- LaCoPoO6 (P312), (11-20) surface, 5.2 Å film: optPBE-vdW IP 6.1 eV
- PbCd2STe2 (P3m1), neutral Cd vacancy (next to 4 Te), 24-atom cell: r²SCAN calculated largest eigenvalue gap in the neighborhood of the Fermi level 1.405 eV, calculated energy gap between occupied and unoccupied states 0.000 eV
- Al7N2As5 (#8), Si_{As} center (site 3 of 3), 1 in 10: vdW-DF-cx (remark: doubtful: it includes the strain energy of another functional's geometry) substitution energy E_sub 1.7 eV
- ecandrewsite (ZnTiO3), Ag_{Ti} center, 1 in 8: PBEsol total spin magnetic moment of the cell 1 μ_B, largest on-site spin moment 0.334 μ_B
- V2FePt3, (010) film, about 11 Å thick ({110} on the underlying tetragonal axes), with Co for the outermost Pt: PBEsol+DMFT largest local d moment surviving at long times in the paramagnet 0.865 μ_B, largest instantaneous d-shell moment m_inst 2.175 μ_B, mass enhancement factor 1.944
- BaAgGa3 (I4mm): PET-OMat-S (machine-learned potential) atomic volume 24 Å3/atom
- Ag3NbS2Se2 (#35): r²SCAN a 8.446 Å, cell parameter along the b axis 8.848 Å, c-axis lattice parameter 6.115 Å
- BiSb5Te8 (Immm): MACE-MPA-0 (machine-learned potential) atomic volume 34 Å3/atom
- MgPd3In3 (#166), Pb_{In} center, 1 in 12: HSE06 (remark: doubtful: it includes the strain energy of another functional's geometry) substitution energy E_sub 0.8 eV
- W2SeTe3 (#11), free-standing 2D crystal, 1 layer: evGW0@PBEsol calculated lowest direct bandgap 1.929 eV
- Ta2Nb4As3P3 (#1): r²SCAN+SOC average DOS within approximately ±0.4 eV of the Fermi level 0.210 states/eV per atom
- Hg4ZnSe4Te (#44): PET-OMAD-S (machine-learned potential) G_Hill 14.88 GPa, polycrystalline Young's modulus (Hill) 40.58 GPa, Voigt-Reuss-Hill Poisson ratio ν_VRH 0.364, isotropic aggregate V_P 3.020 km s⁻¹, transverse sound velocity v_t of the polycrystalline aggregate 1.398 km s⁻¹, Debye temperature from elastic constants 153.3 K